Simulation summary

- Bi3FeO6 (Cmc21), (110) surface: DFT (r2SCAN) (remark: the crystal distorts in a learned potential) semilocal electron affinity 3.41 eV, semilocal ionisation energy 5.24 eV
- magnesium metasilicate (100) surface (C2/c, No. 15): DFT (r2SCAN) (remark: a learned potential puts a cut that couldn't be used 0.43 J/m² lower; the crystal distorts in a learned potential) semilocal electron affinity 2.23 eV, semilocal ionisation energy 7.25 eV